uncovered Au(111) surface, reaction N2H4 → NH2* + NH2* (dissociative adsorption), surface cell area 1.16 nm²
functional: RPBE//r2SCAN+rVV10
remark: r2SCAN+rVV10 missed its lab check on barriers
activation barrier (from the adsorbed state): 1.60 eV
transition-state energy (relative to the separated reactants): 1.51 eV
reverse barrier: 0.03 eV

a-InGaZnO (In:Ga:Zn = 4:2:3), In atom (with a share of the trapped electrons; neighbours O at 2.11, 2.12, 2.17 and 2.20 Å; nearest metal Zn at 2.60 Å; 2.17 Å from the defect) at an O vacancy with one H 3.7 Å away (charge -1; as H on metal; the missing O was bonded to 1 In, 1 Ga and 2 Zn; the metals nearest to the vacant site are Zn at 1.6 Å, In at 2.0 Å, In at 2.2 Å, Zn at 2.3 Å and Ga at 3.0 Å)
functional: LAK ΔSCF on r2SCAN geometries
remark: not checked against measurements; a learned potential made the glass; it may ionize in a larger cell; metals trap two of the electrons, and in HSE06 such forms are almost never as stable as charge +1; without the cell's charged background, about 0.2 eV higher per unit of positive charge
core-level In 3d binding-energy shift (relative to its element's mean in the defect-free film): -0.10 eV

hydrogen-free a-SiOC containing 9 at.% carbon (Si42C10O64 cell), reaction Si-C + HBr → Si-Br + H-C of one molecule with one Si-C bond, Si–C 1.85 Å, one bond taken as typical, target Si linked to 3 O and 1 C, outgoing C linked to 4 Si at 106°/114°/122° to the bond
functional: PBE0-D3(BJ) on r2SCAN+rVV10 geometries
remark: the glass is a bond-switching model
theoretical gap of the cell at Γ (before the molecule comes): 6.71 eV
theoretical gap of the cell at Γ (with the molecule beside it, before it reacts): 6.66 eV
theoretical gap of the cell at Γ (in the product): 6.67 eV

isolated Ni adatom at the B-type step (triangular microfacet) on Cu(111)
functional: RPBE
remark: the same calculation in r2SCAN+rVV10 missed its lab check on barriers
hopping barrier on the upper terrace: 0.043 eV
hopping barrier along the step's foot: 0.331 eV
barrier for descending the step by a hop, from its upper edge: 0.582 eV
Ehrlich-Schwoebel barrier by a hop (descent saddle less terrace saddle): 0.519 eV
barrier for descending the step by exchange, from its upper edge: 0.099 eV
Ehrlich-Schwoebel barrier by exchange (descent saddle less terrace saddle): 0.037 eV

O_i near the a-ZrO2/a-Al2O3 interface, at a depth of 0.9 Å in amorphous Al2O3 from interface 1, bonded to 2 Al + 1 Zr for q = +2 and to 3 Al for q = -2
functional: DFT (r2SCAN)
remark: one site in one model; the defect moves or rebonds away from this site; not converged with the cell's size; its depth differs with its charge; the same calculation in HSE06 missed its lab check
transition level above valence band of amorphous ZrO2 (0/-2): 1.46 eV

the reaction AlCl2I* → AlClI* + Cl* on Al-terminated NiAl(100)
functional: RPBE//rev-vdW-DF2
remark: this method puts whole depositions too far uphill
reaction energy (each species adsorbed separately): -0.10 eV

Al3Lu (Pm-3m), added Cl atom, having replaced one Al by kick-out, that Al pushed off its site
functional: RPBE + defect scattering theory
remark: not checked against measurements; a host atom left its site as it relaxed
residual resistivity in the dilute limit: 30.7 μΩ cm per at.%

Pt(CH3)2(CO)2 + CH3OH → Pt(CH3O)(CH3)(CO)2 + CH4 (gas-phase protonolysis)
functional: ωB97X-D3(BJ)
Pt-O distance (new bond in the first product): 1.97 Å
Pt-O Mayer bond order (new bond in the first product): 0.71
Hirshfeld charge on the Pt in the first product: 0.33 e
H-C distance (new bond in the second product): 1.10 Å
H-C Mayer bond order (new bond in the second product): 1.00

A-lanthanum(III) oxide, substitutional Hf on the La site neighboring a La vacancy defect, charge -1, spin 1/2, about C1 symmetry, nucleus: La with 7 O at 2.32 to 2.89 Å, 2.65 Å from the atom with the most spin
functional: r2SCAN on HSE06 geometries
remark: this charge is never the stable one; not fully relaxed
net spin on the atom (in its Voronoi cell): -0.003 electrons

HfF4(-111) facet, reaction HfH3* + F* → Hf vacancy + HfH3F(g) at a top Hf atom (originally bonded to 6 F), surface unit cell of 1.78 nm²
functional: r2SCAN+rVV10
remark: not checked against measurements
desorption energy of the etch product: 3.60 eV

the reaction NH* → H* + N* on Al/Ru-terminated RuAl(110)
functional: optB88-vdW//rev-vdW-DF2
remark: the same calculation in rev-vdW-DF2 missed its lab check
activation barrier from the adsorbed reactant: 1.29 eV

(101)-oriented α-cristobalite SiO2 with a single-silanol surface concentration of 4.9 × 10¹⁴ cm⁻², surface O atom (bonded to Si, and to W of the adsorbate; 0.1 Å above the adsorbate-free surface's top heavy atom) beside the adsorbed product of the step O-WF5* + AlMe3 → O-WMeF4* + AlMe2F (earlier: WF6 binds at O-H and loses F as HF), surface coverage 0.61 nm⁻²
functional: PBEsol ΔSCF on r2SCAN+rVV10 geometries
remark: its lab check passed, but had no case like this; the product may have lower forms
core-level O 1s binding energy (from the vacuum level of the adsorbate-free surface, calibrated to one measured line): 538.44 eV
core-level O 1s binding-energy shift (relative to the substrate's own line): 0.50 eV

a-InGaZnO (In:Ga:Zn = 3:1:1), In atom (neighbours O at 2.11, 2.16, 2.17, 2.17, 2.22 and 2.35 Å; nearest metal Zn at 2.95 Å; 3.39 Å from the defect) at an O vacancy with one H 2.4 Å away (charge 0; as H on metal; the missing O was bonded to 3 In and 1 Ga; the metals nearest to the vacant site are Ga at 1.6 Å, In at 2.3 Å, In at 2.5 Å, In at 3.6 Å and Ga at 3.8 Å)
functional: HSE06 on r2SCAN geometries
remark: a learned potential made the glass; it may ionize in a larger cell; this form is never the stable one in HSE06
net s spin on the atom (in its PAW sphere): 0.004 electrons
net p spin on the atom (in its PAW sphere): 0.004 electrons
net d spin on the atom (in its PAW sphere): 0.002 electrons

reaction Ru(CH2CHCHCH2)(PhEt)* → Ru(PhEt)* + CH2CHCHCH2* on Ru(10-15) precovered with 5.9 NH per nm², 1.69 nm² cell, PhEt: ethylbenzene
functional: harmonic transition-state theory on optB88-vdW//rev-vdW-DF2
remark: the same calculation in rev-vdW-DF2 missed its lab check on clean surfaces' barriers; the layer rearranges into a higher form than its reference, and a lower one may exist; the search may have missed a lower arrangement of the layer; may be too fast, as any rise to the separated fragments isn't counted
log10 of the forward rate constant in s⁻¹ (200 °C): 8.1
log10 of the forward rate constant in s⁻¹ (300 °C): 9.0
log10 of the forward rate constant in s⁻¹ (400 °C): 9.6
log10 of the reaction probability per collision from the gas (300 °C, if the layer doesn't block it): 0.0

tungsten monocarbide (WC) (P-6m2), WC-type, equibiaxial tensile strain in the (10-10) plane, relaxed along the plane normal
functional: DFT (r2SCAN)
remark: not checked against measurements; in r2SCAN an instability sets in before the peak
ideal biaxial strength (first peak of the true stress): 69.5 GPa
engineering biaxial strain at the peak stress: 16 %
ratio of the ideal strength to the biaxial modulus: 0.075

single S adatom on bare CoSi2(111), ending in a Si-Co-Si trilayer
functional: RPBE
remark: not checked against measurements
adsorption energy from the free atom (negative if bound): -3.893 eV